DFT results

With r2SCAN meta-GGA, we obtain for Li$_2$Ag$_5$Ga (Pbam, no. 55) a volume of 16.2 Å³/atom.